Simulation summary

When the reaction O-Sb(OEt)2* + H2O → O-Sb(OH)(OEt)* + EtOH (co-reactant's ligand exchange; following O-H* + Sb(OEt)3 → O-Sb(OEt)2* + EtOH; the grafted Sb is bonded to one O of the surface) on α-cristobalite SiO2(101) with 4.9 single silanols per nm² (1.63 nm² cell) is calculated with transition-state theory on HSE06-D3(BJ)//r²SCAN+rVV10 (remark: r2SCAN+rVV10 missed its lab check on barriers; the products lie above the transition state), the common logarithm of the barrier-crossing frequency per free site, in s⁻¹, from the gas at 1 Torr and 100 °C is -1.6, the common logarithm of the barrier-crossing frequency per free site, in s⁻¹, from the gas at 1 Torr and 200 °C is -0.9, the common logarithm of the barrier-crossing frequency per free site, in s⁻¹, from the gas at 1 Torr and 300 °C is -0.4, the common logarithm of the barrier-crossing frequency per free site, in s⁻¹, from the gas at 1 Torr and 400 °C is -0.1, the log10 of the surface reaction rate constant in s⁻¹, starting from the adsorbed state, at 100 °C is 0.0 and the log10 of the surface reaction rate constant in s⁻¹, starting from the adsorbed state, at 200 °C is 2.7.